First-principles data

We ran PBEsol+DMFT on Be substituting for Fe (site 1 of 4) in Fe13Ge3 (Pm-3m) (1 in 26) and found that its maximum PM-phase persistent d-shell moment is 2.331 Bohr magnetons and its largest unscreened (instantaneous) d-shell local moment is 2.611 Bohr magnetons. When a neutral Te monovacancy (next to 1 Cu and 2 Pt) in platinum copper telluride PtCuTe4 (P2/m) (48-atom cell, chemical potentials of the pure elements) is calculated with r2SCAN, the formation energy is 1.04 eV. We ran HSE06 on As substituting for W in W2B (I4/mcm) (1 in 16) and found that its ΔE_sub is 2.89 eV. We ran PBEsol on Co3Ni3Cu (P63/m) and found that its minimum optical phonon frequency ω_min at the Γ point (imaginary modes negative) is 140.2 1/cm. We ran r2SCAN on the (100) surface of NbNi2Al5 (I4/mmm) (5.9 Å film) and found that its mean nearest-neighbour distance is 2.466 Å, its film thickness t from the outermost nuclear positions is 4.168 Å and its closest atom–atom distance is 2.325 Å. When a substitutional Bi impurity at the Se site (site 3 of 7) in TiMo3Se7Te (P1) (sublattice concentration 1/14) is calculated with PET-MAD-S 1.6 (machine-learned potential) (remark: doubtful: it includes the strain energy of another functional's geometry), the ΔE_sub is 1.73 eV. When the (11-20) surface of sodium lithium oxide NaLiO2 (P6_3/mmc) (4.9 Å thick film) is calculated with HISS, the ionisation energy is 5.21 eV. When the (100) surface of magnesium zinc sulfide Mg2Zn3S5 (I-4m2) (3.9 Å thick film) is calculated with HISS, the computed Eg is 4.61 eV.